Computed values

| formula | space group | system | functional | remark | result |
|---|---|---|---|---|---|
| Sr2Ga | No. 139 | - | r2SCAN+rVV10 | - | nearest neighbours (Sr–Ga) 3.33 Å |
| cubic Hf3N4 | I-43d | N vacancy | hybrid DFT (HSE06) | further charges may be stable | transition level above valence band (+3/+2) 0.60 eV; transition level below conduction band (+3/+2) 1.35 eV; transition level above valence band (+2/+1) 0.88 eV; transition level below conduction band (+2/+1) 1.06 eV; transition level above valence band (+1/0) 1.95 eV; transition level below conduction band (+1/0) 0.00 eV |
| AgScS2 | P-3m1 | Mg on Sc's site | r2SCAN with HSE06 band edges | - | transition level above valence band (0/-1) 0.01 eV; transition level below conduction band (0/-1) 1.92 eV |
| YVO4(010) slab | No. 63 | half a plane of Y termination above 2 O, from the bulk band edges | hybrid DFT (HSE06) | - | electron affinity 3.03 eV |